First-principles data

PBEsol run on Ir2Co4AlGa5 (No. 139) finished: E_mix (ref. IrCo2Al3 and IrCo2Ga3, both P4/mmm) = 12.23 meV/atom, Hill-averaged Poisson ratio = 0.310, polycrystalline longitudinal sound velocity = 5.459 km/s, transverse acoustic velocity vT in polycrystalline form = 2.863 km/s, elastic Debye temperature θD = 413.9 K